DFT results

clean RuAl(110) surface after uptake of 8.0 Cl atoms/nm², reaction 1/2 Cl2(g) → Cl(surface), lateral cell area of 1.00 nm² by r²SCAN+rVV10 (remark: this method missed its lab check; r2SCAN+rVV10's magnetism here may be an artefact) -> average reaction energy from zero to this coverage -2.49 eV, average reaction energy from 4.0 per nm² to this coverage -2.41 eV
initially bare AlN(10-10) after substitution of 4.3 N per nm², each by 3 F, reaction N(surface) + 3/2 F2(g) → 3 F(surface) + 1/2 N2(g), lateral cell area of 0.93 nm² by rev-vdW-DF2//r²SCAN+rVV10 (remark: not checked against measurements; a rebuilt layer, which a real surface needn't reach) -> average reaction energy from zero to this coverage -12.51 eV
2×1-reconstructed Si0.5Ge0.5(100) surface, one H per dimer atom, after 4.9 H per square nanometre are replaced by Br, reaction H(surface) + 1/2 Br2(g) → Br(surface) + 1/2 H2(g), lateral cell area of 1.23 nm² by r²SCAN+rVV10 (remark: this method missed its lab check on metals; one random arrangement of the alloy) -> average reaction energy from zero to this coverage -1.39 eV
initially bare Pd(110), after adsorbing 1.2 Cl per nm², reaction HCl(g) → Cl(surface) + 1/2 H2(g), 0.86 nm² cell by RPBE//r²SCAN+rVV10 (remark: r2SCAN+rVV10 missed its lab check; its electronic state is in doubt; r2SCAN+rVV10's magnetism here may be an artefact) -> average reaction energy from zero to this coverage -0.63 eV
initially clean diamond(100)-(2×1) with symmetric dimers after adsorption of 15.8 H atoms per nm², reaction 1/2 H2(g) → H(surface), lateral cell area of 1.01 nm² by RPBE//r²SCAN+rVV10 (remark: r2SCAN+rVV10 missed its lab check on metals; r2SCAN+rVV10's magnetism here may be an artefact) -> average reaction energy from zero to this coverage -1.79 eV, average reaction energy from 11.9 per nm² to this coverage -1.71 eV
GaN(0001) (0.75 ML OH and 0.25 ML H2O filling the Ga top sites) + 5.7 HF adsorbed per nm², reaction HF(g) → HF(surface, split or whole), lateral cell area of 1.05 nm² by rev-vdW-DF2//r²SCAN+rVV10 (remark: not checked against measurements; a rebuilt layer, which a real surface needn't reach; the polar slab has an unscreened field; the starting surface has a lower form) -> average reaction energy from zero to this coverage -0.91 eV, average reaction energy from 3.8 per nm² to this coverage -0.86 eV
bare Al(111) following oxygen adsorption, 4.8 × 10¹⁴ cm⁻² O added, reaction 1/2 O2(g) → O(surface), lateral cell area of 0.83 nm² by rev-vdW-DF2//r²SCAN+rVV10 (remark: r2SCAN+rVV10 missed its lab check) -> average reaction energy from zero to this coverage -4.62 eV, average reaction energy from 3.6 per nm² to this coverage -4.72 eV
initially bare W(110), after adsorbing 14.2 F per nm², reaction F(g) → F(surface), 0.85 nm² cell by rev-vdW-DF2//r²SCAN+rVV10 (remark: r2SCAN+rVV10 missed its lab check) -> average reaction energy from zero to this coverage -5.03 eV
S-exchanged, initially bare w-ZnO(10-10) (4.5 O nm⁻² replaced), reaction O(surface) + 1/2 S2(g) → S(surface) + 1/2 O2(g), lateral cell area of 1.34 nm² by HSE06//r²SCAN+rVV10 (remark: not checked against measurements) -> average reaction energy from zero to this coverage 0.61 eV
initially bare anatase TiO2(101), after adsorbing 2.6 HBr per nm², reaction HBr(g) → HBr(surface, split or whole), 1.16 nm² cell by RPBE//r²SCAN+rVV10 (remark: not checked against measurements) -> average reaction energy from zero to this coverage -0.48 eV, average reaction energy from 1.7 per nm² to this coverage -0.46 eV
rearranged form of amorphous SiO2 with OH, after replacing 1.4 OH per nm² by F, reaction OH(surface) + HF(g) → F(surface) + H2O(g), 1.45 nm² cell by r²SCAN+rVV10 (remark: not checked against measurements; one patch of a glass that a learned potential made) -> average reaction energy from zero to this coverage -0.37 eV, average reaction energy from 0.7 per nm² to this coverage -0.37 eV
bare Cu(100) following nitrogen adsorption, 3.9 × 10¹⁴ cm⁻² N added, reaction N(g) → N(surface), lateral cell area of 1.01 nm² by rev-vdW-DF2//r²SCAN+rVV10 (remark: r2SCAN+rVV10 missed its lab check) -> average reaction energy from zero to this coverage -4.82 eV
initially bare rutile SnO2(110), after replacing 0.8 O per nm² by 2 Cl each, reaction O(surface) + 2 HCl(g) → 2 Cl(surface) + H2O(g), 1.29 nm² cell by r²SCAN+rVV10 (remark: not checked against measurements; sensitive to the slab's thickness) -> average reaction energy from zero to this coverage -2.33 eV
hydroxylated m-HfO2 (-111) surface, terminal OH density 2.3 nm⁻² and bridging OH density 2.3 nm⁻², following replacement of 1.5 OH nm⁻² by F, reaction OH(surface) + 1/2 F2(g) → F(surface) + 1/2 O2(g) + 1/2 H2(g), lateral cell area of 1.31 nm² by r²SCAN+rVV10 (remark: not checked against measurements) -> average reaction energy from zero to this coverage -0.90 eV
mixed H/Br-terminated Si(100)-(2×1), made from the one-H-per-dimer-atom surface by replacing 0.8 H per nm² with Br, reaction H(surface) + HBr(g) → Br(surface) + H2(g), lateral cell area of 1.18 nm² by rev-vdW-DF2//r²SCAN+rVV10 (remark: r2SCAN+rVV10 missed its lab check on metals) -> average reaction energy from zero to this coverage -0.92 eV
restructured a-Si3N4 with NH2 and NH groups after substituting Cl for 1.7 NH2 groups per nm², reaction NH2(surface) + 1/2 Cl2(g) → Cl(surface) + 1/2 N2(g) + H2(g), lateral cell area of 1.16 nm² by RPBE//r²SCAN+rVV10 (remark: not checked against measurements; its edge-sharing tetrahedra may be unusually reactive; one patch of a glass that a learned potential made) -> average reaction energy from zero to this coverage -0.61 eV
hydroxylated α-Al2O3(0001) with 15.3 × 10¹⁴ bridging OH cm⁻², after replacing 10.2 × 10¹⁴ OH cm⁻² by F, reaction OH(surface) + 1/2 F2(g) → F(surface) + 1/2 O2(g) + 1/2 H2(g), lateral cell area of 1.37 nm² by HSE06//r²SCAN+rVV10 (remark: not checked against measurements) -> average reaction energy from zero to this coverage -0.87 eV
bare Ru(10-10) following oxygen adsorption, 4.4 × 10¹⁴ cm⁻² O added, reaction H2O(g) → O(surface) + H2(g), lateral cell area of 0.92 nm² by RPBE//r²SCAN+rVV10 (remark: r2SCAN+rVV10 missed its lab check; r2SCAN+rVV10's magnetism here may be an artefact) -> average reaction energy from zero to this coverage -0.06 eV
single layer of MoS2 in which 5.7 S per nm² have been exchanged for O, reaction S(surface) + H2O(g) → O(surface) + H2S(g), lateral cell area of 1.40 nm² by HSE06//r²SCAN+rVV10 (remark: not checked against measurements) -> average reaction energy from zero to this coverage 1.52 eV, average reaction energy from 2.9 per nm² to this coverage 1.59 eV
initially bare CoSi2(111), ending in a Si-Co-Si trilayer, after adsorbing 8.2 F per nm², reaction HF(g) → F(surface) + 1/2 H2(g), lateral cell area of 1.10 nm² by r²SCAN+rVV10 (remark: not checked against measurements) -> average reaction energy from zero to this coverage -1.64 eV
4H-SiC(0001), with one H on each top Si atom, after replacing 3.1 H per nm² by F, reaction H(surface) + 1/2 F2(g) → F(surface) + 1/2 H2(g), lateral cell area of 0.98 nm² by rev-vdW-DF2//r²SCAN+rVV10 (remark: r2SCAN+rVV10 missed its lab check on metals; on the hexagonally stacked one of this polytype's two terraces) -> average reaction energy from zero to this coverage -3.99 eV
clean InP(110) surface after uptake of 5.4 H atoms/nm², reaction H(g) → H(surface), lateral cell area of 1.47 nm² by r²SCAN+rVV10 (remark: this method missed its lab check on metals) -> average reaction energy from zero to this coverage -2.55 eV
bare Pt(111) following chlorine adsorption, 11.2 × 10¹⁴ cm⁻² Cl added, reaction HCl(g) → Cl(surface) + 1/2 H2(g), lateral cell area of 0.80 nm² by r²SCAN+rVV10 (remark: this method missed its lab check; a rebuilt layer, which a real surface needn't reach; r2SCAN+rVV10's magnetism here may be an artefact) -> average reaction energy from zero to this coverage -0.35 eV
originally bare (010) face of alpha-MoO3 after uptake of 7.0 HF molecules per square nanometer, reaction HF(g) → HF(surface, split or whole), lateral cell area of 1.29 nm² by RPBE//r²SCAN+rVV10 (remark: not checked against measurements; a rebuilt layer, which a real surface needn't reach; the slab may be too thin) -> average reaction energy from zero to this coverage -0.28 eV, average reaction energy from 5.4 per nm² to this coverage -0.49 eV
hydroxylated bixbyite In2O3(111) with a bridging OH coverage of 3.4 per nm², in which 0.6 OH per nm² have been replaced by F, reaction OH(surface) + HF(g) → F(surface) + H2O(g), lateral cell area of 1.78 nm² by r²SCAN+rVV10 (remark: not checked against measurements) -> average reaction energy from zero to this coverage -0.41 eV
rearranged form of bare β-Ga2O3(010), after adsorbing 10.2 HBr per nm², reaction HBr(g) → HBr(surface, split or whole), 1.37 nm² cell by rev-vdW-DF2//r²SCAN+rVV10 (remark: not checked against measurements; a rebuilt layer, which a real surface needn't reach) -> average reaction energy from zero to this coverage -1.50 eV, average reaction energy from 7.3 per nm² to this coverage -0.78 eV
Cl/NiSi(010) (coverage 14.2 atoms nm⁻², clean starting surface, Pnma cell with b shortest), reaction 1/2 Cl2(g) → Cl(surface), lateral cell area of 1.13 nm² by r²SCAN+rVV10 (remark: not checked against measurements; a rebuilt layer, which a real surface needn't reach; the starting surface has a lower form) -> average reaction energy from zero to this coverage -1.85 eV, average reaction energy from 10.6 per nm² to this coverage -1.21 eV
initially bare bixbyite Y2O3(111) surface after replacement of 0.5 O/nm² with Cl (2 Cl per O replaced), reaction O(surface) + Cl2(g) → 2 Cl(surface) + 1/2 O2(g), lateral cell area of 1.94 nm² by r²SCAN+rVV10 (remark: not checked against measurements) -> average reaction energy from zero to this coverage -3.38 eV
Ir(111), with a quarter layer of O in fcc hollows (2×2), after adsorbing 11.8 Cl per nm², reaction 1/2 Cl2(g) → Cl(surface), lateral cell area of 1.02 nm² by RPBE//r²SCAN+rVV10 (remark: r2SCAN+rVV10 missed its lab check; a rebuilt layer, which a real surface needn't reach; r2SCAN+rVV10's magnetism here may be an artefact) -> average reaction energy from zero to this coverage -0.51 eV, average reaction energy from 7.9 per nm² to this coverage -0.41 eV